Crystal, Symmetry, Method, Result
Cl2O·H2O, Imm2, r2SCAN+D4, ΔHf -0.43 eV per atom
LiGd2VO6, P2_1/c, PBE, ρ 6.84 g cm⁻³; E_hull (compound itself excluded from the hull) 101 meV/atom; cohesive energy per atom 6.21 eV per atom